bare TiN(100) vs. a-SiO2, σ(OH) = 4.1 nm⁻², initial uptake of tricarbonyl(trimethylenemethane)ruthenium after the inhibitor aniline (100 Pa; a layer with a one-molecule gap in each cell wherever it stays), precursor at 10 Pa by transition-state theory on r2SCAN+rVV10 (no better than guessing on published processes) (remark: this method missed its lab check on sticking probabilities; first steps on ideal surfaces, not a film's selectivity; one patch of a glass that a learned potential made; the limits are for a further step that takes 1 s or no time; the reference surface relaxed to a lower form; the slab has a lower form; this approach missed its lab check on selectivity; uptake on TiN(100) is rough) → lower-bound estimate of the decadic logarithm of the uptake-rate ratio of TiN(100) to SiO2 at 150 °C -11.4, lower-bound estimate of the decadic logarithm of the uptake-rate ratio of TiN(100) to SiO2 at 250 °C -11.5, lower-bound estimate of the decadic logarithm of the uptake-rate ratio of TiN(100) to SiO2 at 350 °C -11.5, log10 of the TiN(100)/SiO2 uptake rate ratio, upper limit, at 150 °C -1.3, log10 of the TiN(100)/SiO2 uptake rate ratio, upper limit, at 250 °C 0.3, log10 of the TiN(100)/SiO2 uptake rate ratio, upper limit, at 350 °C 2.2
clean Si(001)-(2×1), reaction SiH2Cl2(g) → SiHCl2* + H* (dissociative adsorption) at neighbouring atoms of two dimers in one row (bare Si and bare Si), 2.36 nm² cell by HSE06-D3(BJ)//r2SCAN+rVV10 (remark: not checked against measurements; the path was followed in a higher electronic state) → E_rxn (product vs. separated reactants) -2.33 eV
hydrogenated a-SiC containing 42 atom % H (Si40C44H60 supercell), one N2 molecule, at one cell's lowest site, centred 2.3 Å from the nearest atom of the undisturbed glass, closest contact N to H 2.43 Å by rev-vdW-DF2 on r2SCAN+rVV10 geometries (remark: not checked against measurements; the glass is a bond-switching model) → solution energy (relative to the free gas, negative if bound) 0.07 eV
crystalline InGaZnO4 (R3m) at a substitutional W doping level of 3.1×10²¹/cm³ (Zn-site fraction 25%), crystal with Ga and Zn in separate layers, periodic array of neutral dopants, at the undoped r2SCAN lattice, site symmetry m, no spin-orbit coupling by LAK on r2SCAN geometries (remark: not checked against measurements; another form is close in energy, and other methods may prefer it; its carriers are neither clearly free nor bound; the valence band edge is ill-defined) → mean energy of the second-lowest majority-spin W d level in the conduction band (above the valence band edge) 4.42 eV, bottom of the second-lowest majority-spin W d level in the conduction band (above the valence band edge) 4.14 eV, top of the second-lowest majority-spin W d level in the conduction band (above the valence band edge) 4.67 eV, filling of the second-lowest majority-spin W d level in the conduction band 0.0 %, share on W of the second-lowest majority-spin W d level in the conduction band 53 %
Ir(111), with a quarter layer of O in fcc hollows (2×2), C atom (bonded to F, and to O and Ir of the surface) of intact adsorbed CF, coverage 0.98 per nm² by r2SCAN ΔSCF on r2SCAN+rVV10 geometries (remark: not checked against measurements; at best metastable, as a reacted form is lower; a bond of the surface opens) → work-function-corrected C 1s binding energy shift vs. C with 4 bonded H neighbours in CH4 vapour (Φ of the adsorbate-free surface added) 2.06 eV, C 1s binding-energy shift excluding final-state relaxation, with the pre-adsorption surface work function added (reference: C bonded to 4 H in gas-phase CH4) 6.24 eV, C 1s binding-energy shift due to final-state effects, relative to carbon bonded to 4 hydrogen atoms in gaseous CH4, after adding the work function of the surface without adsorbates -4.18 eV
lanthanum- and cerium-doped Pca2_1 HfO2 with the two dopants on 12.5% and 6.25% of the cation sites respectively and 3.12% of the O sites vacant for charge compensation, stress-free, one quasi-random Hf26La4Ce2O62 cell, single domain, axis 1 the long one and 3 along the polarization as counted from fluorite by r2SCAN+rVV10 (remark: not checked against measurements; the polar phase is strongly distorted) → elastic stiffness coefficient c44 (Voigt notation) 77 GPa, elastic stiffness coefficient c55 (Voigt notation) 70 GPa, elastic stiffness coefficient c66 (Voigt notation) 87 GPa
SiHF3* -> SiF3* + H* on PtSi(011) with Si termination, in the b < a < c setting by r2SCAN+rVV10//rev-vdW-DF2 (remark: the same calculation in rev-vdW-DF2 missed its lab check) → barrier height from the adsorbed reactant to the transition state 0.35 eV, apparent activation energy relative to the gas-phase reactant 0.08 eV
an isolated pair of neutral Zn and Ag atoms, lowest electronic state found, relative to the separate atoms by scalar-relativistic Hartree-Fock (remark: not checked against measurements) → interaction energy ΔE_int at 0.3 Å 8825.0 eV, interaction energy ΔE_int at 0.35 Å 5914.9 eV, interaction energy ΔE_int at 0.4 Å 4116.2 eV, interaction energy ΔE_int at 0.45 Å 2974.6 eV, interaction energy ΔE_int at 0.5 Å 2135.6 eV, interaction energy ΔE_int at 0.6 Å 1121.4 eV
gas-phase dissociative electron attachment e⁻ + Ti(OEt) → Ti⁻ + OEt by r2SCAN-D4//ωB97X-D3(BJ) (remark: not checked against measurements; a ground state's spin is unsure; a structure keeps a stray imaginary mode) → thermodynamic energy threshold E_thr at 0 K 3.68 eV
CH3NCH on the Al-terminated (110) surface of Al3Ta by rev-vdW-DF2 → nearest surface Al distance from adsorbate C 2.04 Å, nearest surface Al distance from adsorbate N 1.99 Å, largest C-H bond length inside the adsorbate 1.11 Å, largest C-N bond length inside the adsorbate 1.46 Å
InGaZnO4 (P2/m), point defect Hf_In, Ga and Zn ordered in rows, charge +1, on the In site with 6 O at 2.17 to 2.23 Å by DFT (r2SCAN) (remark: such values missed their lab check, which had only other elements) → initial-state Zn 2p core-level binding-energy shift relative to the perfect crystal, averaged over 2 atoms 3.3 Å from the defect center 0.34 eV, initial-state Ga 2p BE shift vs. pristine bulk (one atom, 3.3 Å from defect center) 0.33 eV, initial-state In 3d core-level binding-energy shift relative to the perfect crystal, averaged over 2 atoms 3.3 Å from the defect center 0.30 eV, initial-state In 3d core-level binding-energy shift relative to the perfect crystal, averaged over 3 atoms 3.4 Å from the defect center 0.27 eV, initial-state Ga 2p BE shift vs. pristine bulk (one atom, 5.3 Å from defect center) 0.56 eV
a-SiO2 with a surface OH coverage of 4.1 per nm², reaction O-H* + Hf(NMe2)4 → O-Hf(NMe2)3* + HNMe2 (Hf(NMe2)4 = tetrakis(dimethylamido)hafnium) at a full inhibitor layer of trimethoxy(phenyl)silane (bound by SiPh(OMe)3 + H* → SiC8H11O2* + CH4O; 2.1 per nm²), 1.45 nm² cell, gas at 10 Pa by transition-state theory on r2SCAN+rVV10 (remark: not checked against measurements; one patch of a glass that a learned potential made; the slab has a lower form; the top may be a constrained point on the way into the layer; with estimated vibrations) → log10 of the net turnover frequency in s⁻¹ at 150 °C, neglecting competing reactions -3.8, log10 of the net turnover frequency in s⁻¹ at 250 °C, neglecting competing reactions -4.4, log10 of the net turnover frequency in s⁻¹ at 350 °C, neglecting competing reactions -4.8